{"formula": "monoclinic Mo₃WSe₅Te₃", "sg": "Pm", "case": "neutral W-on-Te antisite (W_Te) (site 3 of 3), 24-atom cell", "xc": "r2SCAN+rVV10", "mean outward relaxation of the nearest neighbours around the defect [Å]": -0.077, "maximum host-atom displacement [Å]": 0.108}
{"formula": "tetragonal chromium dibromide (001) surface", "sg": "P4₂/mnm", "case": "7.5 Å film", "xc": "HSE06", "CBM depth below vacuum [eV]": 4.56}